Computed values

| compound | theory | remark | density of states N(E) averaged over approximately E_F ± 0.4 eV [states/eV per atom] |
|---|---|---|---|
| thiospinel LiTi2S4 | rVV10 | doubtful | 0.496 |